crystal & space group & method & magnetization M [Bohr magnetons per atom] \\
\hline
Ag6MgSn & P-6m2, #187 & r²SCAN+rVV10 & 0.00 \\
Li3AgGe & Cmcm & r²SCAN+rVV10 & 0.00 \\
C2Sc3 & R-3m, #166 & r²SCAN+rVV10 & 0.00 \\
CeLi2N2 & P-3m1, #164 & DFT (r2SCAN) & 0.00 \\
CaPo & Fm-3m, #225 & HSEsol & 0.00 \\
AsTi & Fm-3m, #225 & DFT (r2SCAN) & 0.00 \\
Al5ScTi2 & P4/mmm, #123 & DFT (PBEsol) & 0.00 \\
LuO6SbSn & P312, #149 & DFT (PBEsol) & 0.00 \\
BaHf15O31 & P1, #1 & PBE0 & 0.00 \\
B2 RuYb & - & DFT (r2SCAN) & 0.00 \\
Sr3GaN3 & P63/m & hybrid DFT (HSE06) & 0.00 \\
H6MnO6Ra2 & P2_1/c, #14 & r²SCAN+U & 0.00 \\
B2O6ScY & R-3, #148 & r²SCAN+rVV10 & 0.00 \\
K2Cu(CO3)2 & Fdd2 & r²SCAN+U & 0.09 \\
Gd2NaTe3 & Immm, #71 & DFT (r2SCAN) & 0.00 \\
BaO6PbSi2 & P2_1, #4 & DFT (r2SCAN) & 0.00 \\